crystal, symmetry, case, method, remark, result
hafnium(IV) oxide (HfO2), "Pca2_1, #29", "F substituting for O (F_O), charge 0, spin 1/2, on the O site with 3 Hf at a mean 2.10 Å, about C1 symmetry, nucleus: Hf with 7 O at 2.06 to 2.22 Å, 3.38 Å from the atom with the most spin", r2SCAN on HSE06 geometries, this charge is never the stable one; the electron may be partly the host's own, Voronoi spin population of the atom 0.023 electrons
elemental silicon (Si), -, "O interstitial next to the F interstitial (O_i–F_i), charge 0, spin 1/2, about Cs symmetry, nucleus: Si with 4 Si at 2.31 to 2.36 Å, 2.31 Å from the atom with the most spin, mean of 2 alike", PBEsol on HSE06 geometries, this charge is never the stable one, Voronoi spin population of the atom 0.024 electrons
quartz (silicon(IV) oxide), "P3_221, #154", "F interstitial next to Al substituting for Si (F_i–Al_Si), charge -1, spin 1/2, about C1 symmetry, nucleus: Si with 4 O at 1.63 to 1.70 Å and 1 F at 1.75 Å, 1.7 Å from the atom with the most spin", hybrid DFT (HSE06), -, Voronoi spin population of the atom -0.013 electrons; PAW-sphere s spin population of the atom -0.003 electrons; net p-electron spin within the atom's projector augmented-wave sphere -0.007 electrons; d-orbital spin population in the atom's PAW sphere -0.004 electrons
indium gallium zinc oxide (InGaZnO4), "P2/m, #10", "H interstitial next to a Zn vacancy defect (H_i–Vac_Zn), Ga and Zn ordered in rows, charge 0, spin 1/2, about C1 symmetry, nucleus: Ga with 4 O at 1.82 to 1.88 Å, 2.69 Å from the atom with the most spin", hybrid DFT (HSE06), this charge is never the stable one, Voronoi spin population of the atom -0.003 electrons; PAW-sphere s spin population of the atom -0.002 electrons; net p-electron spin within the atom's projector augmented-wave sphere -0.004 electrons; d-orbital spin population in the atom's PAW sphere 0.001 electrons
zinc-blende SiGe, -, "silicon–germanium divacancy (Vac_Si–Vac_Ge), an ordered alloy, charge -2, spin 1, about Cs symmetry, nucleus: Si with 4 Ge at 2.40 to 2.42 Å, 8.06 Å from the atom with the most spin, mean of 2 alike", hybrid DFT (HSE06), -, Voronoi spin population of the atom 0.017 electrons; PAW-sphere s spin population of the atom 0.001 electrons; net p-electron spin within the atom's projector augmented-wave sphere 0.006 electrons
hafnium zirconate (HfZrO4), "Pc, #7", "O vacancy defect (Vac_O), polar orthorhombic phase, Hf and Zr in alternate (001) planes, charge -1, spin 1/2, on the O site with 2 Hf and 2 Zr at a mean 2.19 Å, about C1 symmetry, nucleus: Hf with 6 O at 2.04 to 2.23 Å, 3.39 Å from the atom with the most spin", DD-PBE0 on HSE06 geometries, -, Voronoi spin population of the atom 0.108 electrons
4H-carborundum, -, "H interstitial next to O substituting for C (H_i–O_C), 4H polytype, charge 0, spin 1/2, on the quasi-cubic site of C, about C1 symmetry, nucleus: Si with 4 C at 1.88 to 1.89 Å, 2.96 Å from the atom with the most spin", hybrid DFT (HSE06), this charge is never the stable one, Voronoi spin population of the atom 0.032 electrons; PAW-sphere s spin population of the atom 0.002 electrons; net p-electron spin within the atom's projector augmented-wave sphere 0.004 electrons; d-orbital spin population in the atom's PAW sphere 0.007 electrons
beta-trisilicon tetranitride, -, "Ta interstitial (Ta_i), charge +1, spin 1, about S6 symmetry, nucleus: Ta with 6 N at 2.40 to 2.41 Å, part of the defect and with the most spin", PBEsol on HSE06 geometries, -, Voronoi spin population of the atom 1.406 electrons